First-principles data

Task: estimate the DD-RSH-CAM result for an indium substitutional on magnesium in MgO in Fm-3m (remark: further charges may be stable).
Answer: (1+/1-) transition level above the valence band 7.38 eV and (1+/1-) transition level below the conduction band 1.18 eV

Q: What does HSE06 give for a complex of hydrogen at an interstitial site and a boron substitutional on silicon in Si2N2O in Cmc21 (remark: B_Si–H_i(-2) is lower with its parts further apart)?
A: The binding energy Eb (Fermi energy at the conduction band edge, positive = bound) is -0.68 eV.

Task: estimate the r2SCAN result for a (001)-oriented surface of Cr3Sc2Si4 in P41212 (top layer a half layer of Sc, then Si).
Answer: vacuum work function 4.41 eV

Q: What does PBE0 give for a complex of an yttrium substitutional on germanium and a silicon substitutional on germanium in alpha-quartz GeO2 (remark: Si_Ge–Y_Ge can rearrange into a lower defect; the host may rearrange around Si_Ge–Y_Ge(+1); Y_Ge can rearrange into a lower defect; the host may rearrange around Y_Ge(+1))?
A: The binding energy Eb (Si_{Ge}^0 + Y_{Ge}^1+ ⇌ (Si_{Ge}-Y_{Ge})^1+, positive = bound) is 0.10 eV.

Q: What does r2SCAN give for the (102) surface of Ba2LaCu2TaO8 in P4/mmm (ending in half a plane of LaO over O)?
A: The surface energy is 1.22 J/m2.

Q: What does r2SCAN+rVV10 give for the (011) surface of Ba3Sb4O in P21/c (ending in Sb over Sb and Sb)?
A: The vacuum work function is 3.43 eV.

Q: What does r2SCAN with HSE06 band edges give for hydrogen at an interstitial site in Al4BaO7 in Pnma (in the growth that favours it most) (remark: further charges may be stable)?
A: The charge-state +1 formation energy (EF at the VB maximum) is -2.36 eV and the charge-state -1 formation energy (EF at the VB maximum) is 6.10 eV.

Q: What does r2SCAN with HSE06 band edges give for In vacancy in Ag2InBS4 in I-4?
A: The number of singly occupied orbitals in the +1 charge state is 0.00, the number of singly occupied orbitals in the 0 charge state is 1, the number of singly occupied orbitals in the -1 charge state is 0.00 and the number of singly occupied orbitals in the -3 charge state is 0.00.

Q: What does r2SCAN give for the (001) surface of NbRh2 in Cmmm (ending in Nb2Rh over 3 Rh and, on the other side, ending in 3 Rh over Nb2Rh)?
A: The mean E_surf is 2.79 J/m2 and the mean direction-averaged surface stress (tensile positive) is 2.2 N/m.

Task: estimate the r2SCAN result for the (10-10) surface of Ca(OH)Cl in P63mc (ending in half a plane of O2H2 over CaCl).
Answer: outward relaxation of surface O atoms relative to the slab center -0.18 Å and outward relaxation of surface H atoms relative to the slab center 0.22 Å

Task: estimate the r2SCAN result for a (100)-oriented surface of CuDyEuS3 in Pnma (top layer S, then Dy and S).
Answer: outward relaxation of surface S atoms relative to the slab center -0.33 Å

Q: What does r2SCAN give for a (10-10)-oriented surface of Laves phase Fe3U2Ge in P63/mmc (top layer 2 Ge, then 2 Fe and, on the other side, top layer 2 Fe, then U2Fe)?
A: The mean E_surf is 1.86 J/m2 and the mean direction-averaged surface stress (tensile positive) is 0.5 N/m.

Q: What does r2SCAN+rVV10 with HSE06 band edges give for an indium substitutional on tin in SnBaF4 in P4/nmm (in the growth that favours it most)?
A: The charge-state +1 formation energy (EF at the VB maximum) is -1.60 eV, the charge-state 0 formation energy (EF at the VB maximum) is 1.31 eV and the charge-state -1 formation energy (EF at the VB maximum) is 3.29 eV.

Task: estimate the r2SCAN+rVV10 result for a (001)-oriented surface of CdMgGe2As4 in I-4 (top layer a half layer of CdGe, then 2 As, from the bulk band edges).
Answer: EA 4.27 eV

Q: What does r2SCAN with HSE06 band edges give for a boron monovacancy in WYB4 in Pbam (site 4h at 0.21 0.81 0.5) (remark: further charges may be stable)?
A: The number of singly occupied orbitals in the +1 charge state is 0.00 and the number of singly occupied orbitals in the 0 charge state is 1.

Q: What does HSE06 give for a complex of fluorine at an interstitial site and a phosphorus substitutional on silicon in alpha-quartz SiO2 in P3221 (remark: F_i(+1) can rearrange into a lower defect; F_i can rearrange into a lower defect)?
A: The binding energy Eb (Fermi energy at the valence band edge, positive = bound) is -0.85 eV.

Q: What does r2SCAN give for a (11-2)-oriented surface of Zr2HfCa3N6 in C2/m (top layer 3 N, then Ca3HfZr2)?
A: The computed band gap energy at the crystal face is 0.83 eV.

Q: What does r2SCAN with HSE06 band edges give for a cobalt substitutional on magnesium in HT-clinoenstatite MgSiO3 (site 4e at 0 0.1 0.25, in the growth that favours it most) (remark: further charges may be stable)?
A: The defect formation energy at mid-gap is 0.48 eV.

Q: What does r2SCAN+rVV10 give for a (111)-oriented surface of antifluorite Rb2Se in Fm-3m (top layer Rb, then Se)?
A: The direction-averaged surface stress (tensile positive) is 0.4 N/m.

Task: estimate the r2SCAN result for a random alloy of BaZr0.095Sn0.905O3 in Pm-3m.
Answer: ΔHf -2.58 eV per atom

Q: What does r2SCAN give for a (110)-oriented surface of CoLaC2 in Cc (top layer a half layer of La, then Co and, on the other side, top layer a half layer of La, then La and C)?
A: The mean E_surf is 1.74 J/m2 and the mean direction-averaged surface stress (tensile positive) is 1.2 N/m.

Q: What does r2SCAN give for a random alloy of Al3.778Rh0.222C3 in R-3m (remark: Its Rh was calculated without spin, though such an ion may have a moment. In our three tests the state with spin was the lower, so these values may be a wrong state's)?
A: The E_mix is 60.5 meV per atom, the solid-solution interaction parameter W is 2.017 eV per shared site, the density ρ is 3.30 g/cc and the excess volume over the linear Vegard interpolation between end members is 0.5 %.

Q: What does HSE06 give for interstitial H in NaBr·2H2O in P21/c?
A: The (1+/1-) transition level above the valence band is 3.61 eV and the (1+/1-) transition level below the conduction band is 2.13 eV.

Task: estimate the r2SCAN result for a (10-11)-oriented surface of GaHf2C in R-3m (top layer a half layer of Ga, then Hf).
Answer: vacuum work function 3.64 eV